monoclinic Ba$_2$BiTaO$_6$, $\mathrm{Ni_{Bi}}$, 1 in 4 by r2SCAN+rVV10 (remark: doubtful: the moment doesn't fit the electron count, so bands are partly filled on this k-mesh) => total spin moment per cell 1.954 μ_B, largest local spin magnetic moment μ$_{spin}$ 1.711 μ_B
rhombohedral In$_6$GaP$_3$As$_4$ (R3m, #160), $\mathrm{Si_{As}}$ (site 4 of 4), 1 in 16 by DFT-HSE06 (remark: doubtful) => total spin moment per cell 0.000 μ_B, largest local spin magnetic moment μ$_{spin}$ 0.000 μ_B
monoclinic nickel vanadium oxide (Ni$_2$V$_2$O$_7$) (C2/m, #12), $\mathrm{Cl_{O}}$ (2-fold site), 1 in 21 by DFT-r2SCAN => total spin moment per cell 13 μ_B, largest local spin magnetic moment μ$_{spin}$ 1.675 μ_B
monoclinic yttrium tantalum niobium oxide (Y$_6$TaNbO$_{14}$) (C2/m, #12), $\mathrm{V_{Y}}^{0}$ (site 3 of 3), 44-atom cell by r2SCAN+D3(BJ) => total spin moment per cell 3 μ_B, largest local spin magnetic moment μ$_{spin}$ 0.819 μ_B
trigonal WMoS$_3$Se (P-3m1, #164), $\mathrm{Br_{S}}$ (site 2 of 3), 1 in 18 by HSE06+D3(BJ) (remark: doubtful) => total spin moment per cell 0.500 μ_B, largest local spin magnetic moment μ$_{spin}$ 0.083 μ_B
orthorhombic magnesium nickel oxide (MgNi$_2$O$_5$) (C222$_1$, #20), $\mathrm{V_{O}}^{0}$ (next to 2 Mg and 2 Ni), 32-atom cell by HISS => total spin moment per cell 0.000 μ_B
tetragonal MgSeO$_4$ (I-4, #82), $\mathrm{Nb_{Se}}$, 1 in 8 by DFT-HSE06 => total spin moment per cell 1 μ_B, largest local spin magnetic moment μ$_{spin}$ 0.252 μ_B
monoclinic manganese chromium fluoride (MnCrF$_5$) (C2/c, #15), $\mathrm{Ga_{Mn}}$, 1 in 4 by r2SCAN+rVV10 => total spin moment per cell 28 μ_B, largest local spin magnetic moment μ$_{spin}$ 4.330 μ_B
wolframite-type ScNbO4 (P2/c), Zn substituting for Sc, 1 in 8 by DFT-r2SCAN => total spin moment per cell 1 μ_B, largest local spin magnetic moment μ$_{spin}$ 0.083 μ_B
stannite-type Ag$_2$ZnSnS$_4$, $\mathrm{Ru_{Ag}}$, 1 in 10 by PBEsol+SOC => total spin moment per cell 2.949 μ_B, largest local spin magnetic moment μ$_{spin}$ 1.767 μ_B, max. abs. orbital moment on a single atom 0.148 μ_B
Cr5Al (Cmmm), Si substituting for Al, 1 in 4 by vdW-DF2 (remark: doubtful: the moment doesn't fit the electron count, so bands are partly filled on this k-mesh) => total spin moment per cell 10.43 μ_B, largest local spin magnetic moment μ$_{spin}$ 1.742 μ_B
monoclinic GeS$_2$ (Pc, #7), $\mathrm{B_{Ge}}$ (site 5 of 6), 1 in 12 by DFT-r2SCAN => total spin moment per cell 1 μ_B, largest local spin magnetic moment μ$_{spin}$ 0.209 μ_B
SrTa4O11 (P6322), Mg substituting for Ta (site 2 of 2), 1 in 8 by MS0 => total spin moment per cell 3.001 μ_B, largest local spin magnetic moment μ$_{spin}$ 0.663 μ_B
monoclinic potassium chromium oxide (K$_2$Cr$_2$O$_7$) (C2/c, #15), vanadium-for-Cr substitution, 1 in 8 by DFT-PBEsol => total spin moment per cell 1 μ_B, largest local spin magnetic moment μ$_{spin}$ 0.366 μ_B
tetragonal K$_2$Ca$_2$PAs (P4mm, #99), $\mathrm{V_{Ca}}^{0}$, 24-atom cell by DFT-r2SCAN => total spin moment per cell 2 μ_B, largest local spin magnetic moment μ$_{spin}$ 0.355 μ_B
rhombohedral perovskite LaAlO$_3$, $\mathrm{Pb_{Al}}$, 7.14% Pb by DFT-r2SCAN => total spin moment per cell 1 μ_B, largest local spin magnetic moment μ$_{spin}$ 0.224 μ_B
cubic Fe-Ni compound Fe$_{15}$Ni (Pm-3m, #221), $\mathrm{V_{Fe}}^{0}$ (site 4 of 4), 32-atom cell by MS-PBEl (remark: doubtful) => total spin moment per cell 77.65 μ_B
LaYTl2S4 (P2/m), As substituting for S (next to 2 La, 3 Tl and 1 Y), 1 in 16 by r2SCAN+rVV10 => total spin moment per cell 1 μ_B, largest local spin magnetic moment μ$_{spin}$ 0.347 μ_B
rhombohedral zirconium nickel sulfide (ZrNi$_3$S$_3$) (R-3, #148), $\mathrm{Al_{Ni}}$, 1 in 12 by HSEsol => total spin moment per cell 4.549 μ_B, largest local spin magnetic moment μ$_{spin}$ 0.805 μ_B
C3Se2Cl4 (P21/m), neutral C vacancy (next to 2 C), 36-atom cell by DFT (LDA) => total spin moment per cell 0.000 μ_B, largest local spin magnetic moment μ$_{spin}$ 0.000 μ_B
rhombohedral BiFeO$_3$, $\mathrm{Nb_{Bi}}$, 1 in 8 by DFT-r2SCAN => total spin moment per cell 2 μ_B, largest local spin magnetic moment μ$_{spin}$ 3.864 μ_B
orthorhombic indium aluminum nitride (In$_3$Al$_2$N$_5$) (Imm2, #44), $\mathrm{V_{In}}^{0}$ (site 2 of 2), 30-atom cell by DFT (LDA) => total spin moment per cell 2.998 μ_B, largest local spin magnetic moment μ$_{spin}$ 0.646 μ_B
orthorhombic niobium vanadium oxide (NbVO$_5$) (Pnma, #62), $\mathrm{Hf_{Nb}}$, 1 in 4 by DFT-r2SCAN (remark: doubtful) => total spin moment per cell 1 μ_B
InAlSe3 (Cc), Ti substituting for In, 1 in 6 by DFT (LDA) => total spin moment per cell 0.979 μ_B, largest local spin magnetic moment μ$_{spin}$ 0.906 μ_B
rhombohedral lithium lanthanum iron oxide (LiLa$_2$FeO$_6$) (R-3, #148), $\mathrm{Ti_{Li}}$, 1 in 4 by DFT-r2SCAN (remark: not the ground state) => total spin moment per cell 15 μ_B, largest local spin magnetic moment μ$_{spin}$ 3.214 μ_B
γ-InSe (R3m), Zn substituting for Se (site 2 of 2), 1 in 14 by rVV10 (remark: doubtful) => total spin moment per cell 0.168 μ_B, largest local spin magnetic moment μ$_{spin}$ 0.011 μ_B
K2HF (P4/mmm), Ba substituting for K (next to 4 F and 2 H), 1 in 16 by DFT-HSE06 (remark: doubtful) => total spin moment per cell 0.999 μ_B
Ba3AlN3 (P63/m), neutral Al vacancy, 42-atom cell by vdW-DF-cx => total spin moment per cell 3 μ_B, largest local spin magnetic moment μ$_{spin}$ 0.485 μ_B
NiGa2O4 (Imma), N substituting for O (next to 3 Ga and 1 Ni), 1 in 16 by DFT-PBEsol (remark: not the ground state) => total spin moment per cell 7 μ_B, largest local spin magnetic moment μ$_{spin}$ 1.555 μ_B
rhombohedral LaF$_2$I (R-3m, #166), $\mathrm{V_{I}}^{0}$, 32-atom cell by DFT-r2SCAN => total spin moment per cell 1 μ_B, largest local spin magnetic moment μ$_{spin}$ 0.092 μ_B
Ga$_2$TeS, $\mathrm{Zn_{Ga}}$ (next to 1 Ga, 1 S and 2 Te) in a sheet, 1 in 16 by DFT-PBEsol => total spin moment per cell 0.998 μ_B, largest local spin magnetic moment μ$_{spin}$ 0.093 μ_B
RaFeTeO6 (P312), neutral O vacancy, 27-atom cell by r2SCAN+rVV10 (remark: doubtful: the cell isn't fully relaxed) => total spin moment per cell 12 μ_B, largest local spin magnetic moment μ$_{spin}$ 3.232 μ_B